Simulation summary

compound, system, functional, remark, result
w-aluminum nitride, "He at an interstitial site, in the energetically most favorable arrangement on its migration route", PBEsol, not checked against measurements, "lowest principal value of the force dipole tensor at defect charge q = 0 (positive when it dilates the crystal) 3.2 eV; second-largest principal component of the elastic dipole tensor for charge state 0 (positive if the defect expands the lattice) 4.2 eV; P1 in the 0 charge state (elastic dipole principal values ordered P1 ≥ P2 ≥ P3, positive for dilatation of the crystal) 4.2 eV"
gas-phase reaction Ir(EtCp)(chd) + NH3 → Ir(NH2)(chd) + EtCpH, "chd: 1,3-cyclohexadiene", ωB97M-V//PBE0-D3(BJ), not checked against measurements; the saddle lies below the separated products; the barrier from the reactants' complex may be much higher, "ΔH^‡ at 298 K for one step, referenced to isolated reactants 178.4 kJ/mol; single-step Gibbs energy of the transition state relative to separated reactants at 298 K and 1 bar 224 kJ/mol; single-step Gibbs energy of the transition state relative to separated reactants at 500 K and 1 bar 256 kJ/mol; single-step Gibbs energy of the transition state relative to separated reactants at 700 K and 1 bar 288 kJ/mol"